First-principles data

When a nanosheet of BiSb3Se2Te4 (uniaxially strained in-plane by +1.6%, normal to a shortest lattice vector, remaining dimensions unchanged) is calculated with PBEsol, the mean distance to the closest neighbouring atom is 2.970 Å, the vertical distance between the top and bottom atoms is 7.027 Å, the distance from selenium to the closest atom in its first coordination shell is 2.989 Å and the maximum first-shell Se–neighbour separation r_max is 3.044 Å.